DFT results

When orthorhombic Nb₃V₂Cr (space group Cmmm) is calculated with rMS-RPBEl, the V/N is 15.3 Å³ per atom.

We ran TM on hexagonal Re₂N (space group P6₃/mmc) and found that its V/N is 11.4 Å³ per atom.

When orthorhombic Ti₄N₃O (space group Cmmm) is calculated with HSE03+SOC, the V/N is 9.4 Å³ per atom.

When rhombohedral In₃Ga₂Al₂As₇ (space group R3m) is calculated with LDA, the V/N is 24.7 Å³ per atom.

We ran HSE06 on rhombohedral Mo₂Cr₃Fe (space group R-3m) (+3% axial strain in the [11-20] direction) and found that its V/N is 12.5 Å³ per atom.

We ran vdW-DF2 on InB4NAs4 (space group R3m) (+2.4% biaxial strain in the (10-10) plane) and found that its V/N is 16.0 Å³ per atom.

When rhombohedral Pb₃ZnS₃Te (space group R3m) is calculated with HISS, the V/N is 28.9 Å³ per atom.

When Cd7S2Se2Te3 (space group C2/m) is calculated with PBEsol, the V/N is 23.6 Å³ per atom.

We ran LDA on trigonal ordered Ga₀.₅Al₀.₅As (space group P3m1) and found that its V/N is 22.2 Å³ per atom.

When rhombohedral PtPbF₆ (space group R-3) is calculated with r²SCAN, the V/N is 15.8 Å³ per atom.

We ran PBEsol on hexagonal SrPt₃Ga₂ (space group P6/mmm) and found that its V/N is 18.1 Å³ per atom.

We ran HSE06 on rhombohedral W₂Si₃C₅ (space group R3m) and found that its V/N is 11.2 Å³ per atom.